When an O atom (bonded to 2 In, 1 Ga and 1 Zn; 3.68 Å from the defect) at interstitial H (charge -1; as a hydroxyl; nearest metals In at 2.6 Å, Ga at 2.6 Å, Ga at 3.1 Å, In at 3.3 Å and Ga at 3.4 Å) in InGaZnO₄ (amorphous, low density, 5.53 g/cm³) is calculated with DFT-r2SCAN (remark: not checked against measurements; a learned potential made the glass; metals trap two of the electrons, and in HSE06 such forms are almost never as stable as charge +1; without the cell's charged background, about 0.2 eV higher per unit of positive charge; with the core hole its sign may differ), the initial-state O 1s binding-energy shift (relative to its element's mean in the defect-free film) is 0.47 eV and the initial-state O 1s binding-energy shift (relative to the same atom without the defect) is 0.18 eV.